{"compound": "Ba3Au2O6", "space_group": "I4/mmm", "method": "PBEsol", "remark": "doubtful", "unit-cell parameter c [Å]": 21.87}
{"compound": "LaSiGeTaO8", "space_group": "I-4m2", "system": "+0.75% biaxial strain in the (100) plane", "method": "PBEsol", "unit-cell parameter c [Å]": 6.178, "theoretical density [g/cc]": 6.083, "⟨d_NN⟩ [Å]": 1.805, "minimum distance from O to its nearest neighbors [Å]": 1.675, "longest O–X distance (X = first-shell neighbor) [Å]": 1.774, "out-of-plane strain normal to (100) [%]": -0.418}
{"compound": "InGa4Al3Sb8", "space_group": "R3m", "system": "+1.2% biaxial strain in the (10-10) plane", "method": "PBEsol", "unit-cell parameter c [Å]": 86.67, "theoretical density [g/cc]": 5.001, "⟨d_NN⟩ [Å]": 2.678, "minimum distance from Sb to its nearest neighbors [Å]": 2.663, "longest Sb–X distance (X = first-shell neighbor) [Å]": 2.835, "out-of-plane strain normal to (10-10) [%]": -0.801}
{"compound": "SnSi5C4Ge2", "space_group": "P3m1", "system": "+1.5% biaxial strain in the (10-10) plane", "method": "PBE", "unit-cell parameter c [Å]": 17.63, "theoretical density [g/cc]": 4.181, "⟨d_NN⟩ [Å]": 2.005, "minimum distance from C to its nearest neighbors [Å]": 1.882, "longest C–X distance (X = first-shell neighbor) [Å]": 2.075, "out-of-plane strain normal to (10-10) [%]": -0.819}
{"compound": "Hg4S2SeTe", "space_group": "P3m1", "method": "PBE", "remark": "doubtful", "unit-cell parameter c [Å]": 14.45}
{"compound": "TaMoC2", "space_group": "R-3m", "system": "+1.2% biaxial strain in the (10-10) plane", "method": "PBEsol", "unit-cell parameter c [Å]": 15.33, "theoretical density [g/cc]": 11.66, "⟨d_NN⟩ [Å]": 2.195, "minimum distance from Ta to its nearest neighbors [Å]": 2.196, "longest Ta–X distance (X = first-shell neighbor) [Å]": 2.211, "out-of-plane strain normal to (10-10) [%]": -0.839}
{"compound": "CsBa2AsCl2", "space_group": "P-6m2", "system": "+0.75% uniaxial strain along [11-20]", "method": "PBE", "unit-cell parameter c [Å]": 12.62, "theoretical density [g/cc]": 3.849, "⟨d_NN⟩ [Å]": 3.380, "minimum distance from Cs to its nearest neighbors [Å]": 3.507, "longest Cs–X distance (X = first-shell neighbor) [Å]": 3.508, "⟨ε_⊥⟩ [%]": -0.211}
{"compound": "KSc2CuO4", "space_group": "C2/m", "system": "at 2 GPa", "method": "PBEsol", "remark": "doubtful", "unit-cell parameter c [Å]": 5.462}